Calculated properties

formula, space group, method, rms displacement along one axis at 0 K (Ag) [Å], rms displacement along one axis at 0 K (Sn) [Å], rms displacement along one axis at 0 K (Te) [Å], rms displacement along one axis at 0 K (S) [Å]
Ag2SnTe2S, Cmc21, r²SCAN+rVV10, 0.057, 0.042, 0.046, 0.057